| crystal | symmetry | case | theory | unit cell dimension a [Å] | lattice parameter b [Å] | unit-cell parameter c [Å] | ρ_calc [g/cm3] | average nearest-neighbor distance ⟨d_NN⟩ [Å] | shortest bond length from Ga to its first coordination sphere [Å] |
|---|---|---|---|---|---|---|---|---|---|
| Ga5AlP3As3 | Cm | -2% uniaxial strain along [100] | DFT (PBEsol) | 16.74 | 3.955 | 7.908 | 4.519 | 2.375 | 2.349 |